Calculated properties

compound, system, functional, remark, "E_seg(9→4), inter-row site, negative = favourable [eV]", "ΔE_seg (L9 → L4, sub-dimer-row site), <0 favourable [eV]", energy of the atom in the sixth layer relative to the ninth layer [eV], "ΔE_seg(9→1), site H lost to the gas phase as ½ H₂, negative = favourable [eV]"
"H-covered Si(001)-2×1, strained by +1.5% in its plane", "neutral S atom on Si's site, 2.44 nm² cell", r²SCAN+rVV10, this method missed its lab check; may include the trapping of the dopant's carrier, 0.12, -0.03, -0.02, -1.25